First-principles data

| crystal | symmetry | system | functional | remark | m_e* [m_0] |
|---|---|---|---|---|---|
| AlIn2O6Sc | R3, no. 146 | +2.4% biaxial strain parallel to (10-10) | DFT-r2SCAN | - | 0.34 |
| Al2As3Ga | Imm2, no. 44 | - | DFT-PBEsol | doubtful | 0.08 |